Calculated properties

* Pt3SeS5, sheet: HSE calculated band gap 2.49 eV